orthorhombic CuP (No. 63)
functional: HSE06 hybrid DFT
remark: doubtful
density of states within about 0.2 eV of the Fermi energy: 0.281 states/eV per atom
avg. Fermi velocity vF: 8.961 10⁵ m/s

LaNiCu2 (R3m)
functional: SCAN
density of states within about 0.2 eV of the Fermi energy: 0.509 states/eV per atom
avg. Fermi velocity vF: 3.836 10⁵ m/s

hexagonal Zr6BSi2 (No. 189)
functional: MACE-MPA-0 (machine-learned potential)
formation energy per atom: -0.64 eV atom⁻¹

3R-molybdenum disulphide, [1-100]–[0001] shear strain: +2.4%
functional: HSE06+D3
theoretical min. direct gap: 2.283 eV
E_strain: 0.469 meV atom⁻¹
shear stress τ: 0.356 GPa

orthorhombic GeSiO4 (No. 17)
functional: GGA-PBEsol
lowest zone-center optical phonon frequency (negative if imaginary): 32.16 1/cm

tetragonal CaZnBi (No. 139)
functional: LDA (VWN)
density of states within about 0.2 eV of the Fermi energy: 0.309 states/eV per atom

In4SbBi3 (P-43m)
functional: AM05
formation energy per atom: -0.01 eV atom⁻¹

monoclinic ZrTaAlC (No. 8)
functional: GGA-PBEsol
density of states within about 0.4 eV of the Fermi energy: 0.350 states/eV per atom
GH: 113.5 GPa
VRH-averaged elastic modulus E: 277.0 GPa
maximum zone-centre phonon frequency ω_max of the modelled cell: 663.4 1/cm
alloy formation enthalpy from the R3m parent compounds Zr2AlC and Ta2AlC: -2.871 meV atom⁻¹
Poisson's ratio (Voigt–Reuss–Hill average): 0.220

Co4Ni (Immm)
functional: DFT-LDA
density of states within about 0.2 eV of the Fermi energy: 1.189 states/eV per atom
spin polarization near the Fermi level: -71.47 %
highest spin magnetic moment among all atomic sites: 1.595 Bohr magnetons

rhombohedral Pb2CdSnSe4 (No. 160), +1.6% [0001] uniaxial strain, lateral dimensions fixed
functional: HSE06 hybrid DFT
remark: without LO-TO splitting
top zone-centre optical mode: 160 1/cm

hexagonal Ge3PbC4 (No. 187)
functional: rSCAN
theoretical band gap: 0.00 eV

rhombohedral MgPb3Se3Te (No. 160), cell parameters taken from CdPb3Se3Te
functional: DD-RSH-CAM
theoretical band gap: 1.76 eV

trigonal GaAl5P3As3 (No. 156)
functional: r2SCAN meta-GGA
remark: without LO-TO splitting
top zone-centre optical mode: 459 1/cm

gallium antimonide-I
functional: GGA-PBEsol
cell volume per atom: 28.6 Å^3/atom

tetragonal BaMgAl3 (No. 119)
functional: PBEsol+D3(BJ)
density of states within about 0.2 eV of the Fermi energy: 0.346 states/eV per atom

infinite-layer CaCuO2, uniaxially strained by -0.75% along [110]
functional: r2SCAN meta-GGA
unit cell dimension a: 3.823 Å
c-axis length: 3.167 Å
volumetric mass density: 4.865 g/cm3
mean nearest-neighbor separation: 2.054 Å
shortest center-to-vertex distance in the O coordination polyhedron: 1.912 Å
maximum first-shell O–neighbour separation r_max: 1.912 Å
measured: unstrained CaCuO2 (tetragonal, P4/mmm): a = 3.85, c = 3.16 Å